chalcopyrite ZnSiP2 (+1.6% (001) biaxial strain) was studied in PBEsol, where its volume equals 19.0 Å³ per atom. Within r2SCAN, RbNa2Au3BiAs (R3m) (remark: doubtful) is found to have an electron band mass of 0.15 m0.